crystal  space group  case  theory  remark  result
reaction Si<sub>2</sub>H<sub>6</sub>* + Br* → SiH<sub>3</sub>SiH<sub>2</sub>* + HBr* on Si-terminated Mo<sub>3</sub>Si(110) precovered with 7.4 Br per nm²  -  surface cell area 1.35 nm²  RPBE//rev-vdW-DF2  the layer rearranges into a higher form than its reference, and a lower one may exist; an adsorbed state may be short-lived; the barrier may be too low, as DFT didn't follow the whole path  reverse E<sub>a</sub> relative to isolated adsorbed products 1.59 eV
polar o-HfO<sub>2</sub> with 12.5% of the cations replaced by Gd and 3.12% of the O sites left vacant as compensation  -  (111) epitaxial film, biaxial strain of -2%, alloy modelled by one Hf<sub>28</sub>Gd<sub>4</sub>O<sub>62</sub> SQS, spatially uniform switching where the spacer layers turn polar and the polar layers turn into spacers  r2SCAN  the same calculation in r2SCAN+rVV10 missed its lab check; includes an atom's hop to another site; real films switch at far lower fields  ideal coercive field from the steepest point of the switching energy profile, forward 12.1 MV/cm; intrinsic coercive field for backward switching, from the steepest slope of the energy path 3.7 MV/cm
amorphous HfO<sub>2</sub> on an amorphous InGaZnO<sub>4</sub> substrate  -  O vacancy with added 2 H (charge +4; 5.5 Å into the amorphous InGaZnO4 from the interface; nearest its centre are H at 1.5 Å, O at 1.9 Å and Ga at 1.9 Å) in a stack  PBEsol on HSE06 geometries  atoms' shifts narrowly missed their lab check; one small model of the interface; includes a wider rearrangement of the stack; atoms move off their sites; the passivant doesn't stay bonded at the defect  O 1s ΔBE due to the defect (initial state, single atom, r = 5.1 Å from the defect centre) 0.57 eV; Ga 2p ΔBE due to the defect (initial state, single atom, r = 5.2 Å from the defect centre) 0.19 eV
an extra Mg atom in hydrogenated amorphous carbon (a-C:H) with 36% H  -  charge +2, mean over cells' lowest sites  r2SCAN  this method missed its lab check; the glass is a bond-switching model; charge or spin leaves the guest in some cells  NN distance around Mg 2.07 Å
subsurface F interstitial in Nb(110)  -  1.6 × 10¹⁴ F atoms/cm², most stable position in the 2.15–4.3 Å depth range  BEEF-vdW on rescaled rev-vdW-DF2 geometries  the same calculation in rev-vdW-DF2 missed its lab check on pure metals  fluorine incorporation energy for μ_F = E(HF) − ½ E(H<sub>2</sub>) (gas-phase references, negative if exothermic) 0.97 eV; E<sub>rel</sub> with respect to F_ads 2.97 eV
Sn-for-Si substitution at the (011) twin interface in MnP-type NiSi  -  solute coverage of one atom per 0.66 nm²  r2SCAN  not checked against measurements  change in ideal work of separation per segregant atom, Rice-Wang thermodynamic model, segregant at its most favourable site on either fracture surface (negative if embrittling) -1.55 eV; change in work of separation per area, solute in the most favourable surface site on either side of the fracture -0.37 J/m2; E(solute at its most stable site on either fracture surface) − E(solute substituted in bulk NiSi) -1.69 eV
α-cristobalite SiO<sub>2</sub>(101) at a hydroxyl coverage of 4.9 nm⁻² (one OH per silanol Si)  -  reaction O-Si(SiCl3)Cl2* + NH3 → O-SiCl2(NH2)* + SiHCl3 (co-reactant's ligand exchange; following O-H* + Si2Cl6 → O-Si(SiCl3)Cl2* + HCl; the grafted Si is bonded to one O of the surface; SiCl3 = trichlorosilyl), 1.63 nm² supercell  r2SCAN+rVV10  this method missed its lab check on barriers  E<sub>a</sub> (from the adsorbed state) 1.18 eV; E<sub>TS</sub> relative to the separated reactants 0.47 eV; reverse activation energy relative to the adsorbed products 1.51 eV
amorphous In-Ga oxide (In:Ga = 1:5)  -  Ga atom (bonded to 4 O; 3.46 Å from the defect) at an O vacancy holding two H (charge +2; as one H on metal and a hydroxyl; the missing O was bonded to 1 In and 2 Ga; nearest metals Ga at 1.8 Å, Ga at 1.9 Å, In at 2.5 Å, Ga at 3.2 Å and Ga at 3.6 Å)  LAK on r2SCAN geometries  such values missed their lab check; a learned potential made the glass  nuclear quadrupole coupling constant C_Q of ⁷¹Ga -14.1 MHz
perovskite-phase SrTiO<sub>3</sub> with Nd occupying 4 of the Sr sites and Al occupying 4 of the Ti sites in 8 formula units  -  one quasirandom cell, free-standing (stress-free), SG Cc (No. 9)  r2SCAN+rVV10  not checked against measurements; 4f levels left out  fractional contribution of oxygen to the valence band edge 0.96; CBM Ti fraction 0.89; CBM O fraction 0.09
the reaction Nb(CH3)3Cl2* + H* → Nb(CH3)2Cl2* + CH4* on Si-terminated NbSi2(10-12) precovered with 9.8 H per nm²  -  1.53 nm² cell  harmonic transition-state theory on r2SCAN+rVV10//rev-vdW-DF2  the same calculation in rev-vdW-DF2 missed its lab check on clean surfaces' barriers; the layer rearranges into a higher form than its reference, and a lower one may exist; may be too fast, as any rise to the separated fragments isn't counted  log₁₀(k<sub>1</sub>/s⁻¹), forward step, per site with θ = 1 for each adsorbed reactant, T = 200 °C 8.5; log₁₀(k<sub>1</sub>/s⁻¹), forward step, per site with θ = 1 for each adsorbed reactant, T = 300 °C 9.4; log₁₀(k<sub>1</sub>/s⁻¹), forward step, per site with θ = 1 for each adsorbed reactant, T = 400 °C 10.0
ZnO (space group P6_3mc) doped with 5.9×10²⁰ cm⁻³ of Br replacing 1.39% of the O atoms  -  periodic dopants in charge state q = 0, undoped lattice parameters from r2SCAN, w/o SOC  LAK on r2SCAN geometries  not checked against measurements  shift caused by doping in the lowest of the levels split from the top of the valence band -0.241 eV; Bloch spectral weight of the lowest level of the split VBM 9 %; energy shift upon doping of the second-lowest component of the split valence band maximum 0.020 eV; spectral weight of the second-lowest sublevel of the split valence band edge 87 %
diamond cubic Si  Fd-3m  Bi on Si's site next to interstitial Si, charge 0, spin 1/2, about Cs symmetry, nucleus: Bi with 5 Si at 2.53 to 3.06 Å, part of the defect and with the most spin  PBEsol on HSE06 geometries  -  atomic spin population (Voronoi partitioning) 0.297 electrons